{"formula": "HfMnNi6", "sg": "P4/mmm", "xc": "r²SCAN", "magnitude of e²qQ/h at the Mn site [MHz]": 1.62, "highest-frequency Mn NQR line [MHz]": 0.485}
{"formula": "NbCrB₂", "sg": "#38", "xc": "r²SCAN", "magnitude of e²qQ/h at the Cr site [MHz]": 6.91, "highest-frequency Cr NQR line [MHz]": 3.55}
{"formula": "Cu₄GeP₈", "sg": "#88", "xc": "r²SCAN", "magnitude of e²qQ/h at the Ge site [MHz]": 0.711, "highest-frequency Ge NQR line [MHz]": 0.118}
{"formula": "CsV₃Br₁₂", "sg": "#161", "xc": "r2SCAN+U+rVV10", "magnitude of e²qQ/h at the V site [MHz]": 5.87, "highest-frequency V NQR line [MHz]": 1.26}